Simulation summary

PET-MAD-S 1.6 (machine-learned potential) gives NbTi₇S₈ (P6̄m2) an elastic constant C44 of 106.2 GPa, a Poisson's ratio (Hill average) of 0.232, a longitudinal speed of sound in a polycrystal of 6.989 km/s, a transverse speed of sound in a polycrystal of 4.128 km/s and an elastic Debye temperature of 551.8 K. r2SCAN+D3(BJ) gives C₂₄H₁₂B₂N₄S₄ (P1̄) (at 2 gigapascals) a longest distance from C to its first shell of neighbours of 1.430 Å and a change in volume of -11.30 %. GLLB-SC gives H₃GaNF₃ (Aem2) (ε_biax = +2.25% in the (010) plane) a computed smallest direct gap of 9.053 eV. r2SCAN+D3(BJ) gives CClN (R3m) an elastic constant C13 of 0.69 GPa, an elastic constant C33 of 65.12 GPa, an elastic constant C44 of 2.24 GPa and a Poisson's ratio (Hill average) of 0.280. GGA-PBEsol predicts that AlLaOSe₂ (P4/nmm) has a formation energy of -2.0 eV per atom. rMS-RPBEl gives Zr₂Te (Cmcm) (ε_biax = -3% in the (010) plane) a density of states within about 0.2 eV of the Fermi level of 0.644 states/eV per atom. HSE gives CuAu₃Re (C2/c) (under biaxial strain of -3% in the (100) plane, other dimensions fixed) a density of states within about 0.2 eV of the Fermi level of 0.263 states/eV per atom, a spin polarisation near the Fermi level of 30.43 % and a largest spin moment on one atom of 2.141 μB. GGA-PBEsol gives AuNi₃N (Pm3̄m) a density of states within about 0.4 eV of the Fermi level of 1.179 states/eV per atom. r2SCAN+rVV10 gives Co₄MgCa (F4̄3m) (uniaxial [001] strain of +1.5%) a net magnetic moment of 1.0 μB per atom. r2SCAN+rVV10 gives ScSb₃Se₆ (R3̄m) (ε_biax = +1% in the (0001) plane) a volume of 27 Å³ per atom. vdW-DF-C09 predicts that Sn6Se5Te (P-3m1) (remark: doubtful: it includes the strain energy of another functional's geometry) has a formation energy of -0.5 eV per atom. HLE17 gives C2H6Hg (P21/c) (at 1.5 GPa) a mean electron effective mass of 0.87 electron masses.